Calculations on Ba$_2$GeI$_6$ [R$\bar{3}$m, no. 166] with DSH (remark: doubtful: the k-mesh, or the interpolation on it, may be too coarse) yield a calculated min. direct gap of 3.890 eV. With SOGGA, we obtain for ZnLiKSe$_2$ [I$\bar{4}$m2, no. 119] a formation energy from the elements of -1.01 eV atom⁻¹. Calculations on MgNi$_2$FeN [P4/mmm, no. 123] with DFT (PBEsol) yield an average volume per atom of 10.6 Å³/atom. Calculations on Al$_2$Zn$_4$TiHf [P$\bar{6}$m2, no. 187] with HSE06 hybrid DFT (remark: doubtful: it includes the strain energy of another functional's geometry) yield a formation energy from the elements of -0.02 eV atom⁻¹.